First-principles data

DFT (r2SCAN) run on O solute at the (11-24)[1-100] symmetrical tilt grain boundary in hcp Ru, lowest-energy interstitial site, one solute atom per 0.65 nm² (remark: this method missed its lab check) finished: energy of the segregated solute minus that of the solute on an interstitial site in bulk Ru = -1.96 eV
DFT (PBEsol) run on C at the coincidence boundary between Ru (0001) and TiN (001), one solute atom per 1.01 nm², with TiN strained 3.1% and -0.2% to fit a 16:11 surface-cell match at 4.3° rotation (remark: not checked against measurements; an idealized interface, with no sites tried inside the TiN) finished: E_seg,min (from a bulk Ru interstitial site, negative if bound) = -0.95 eV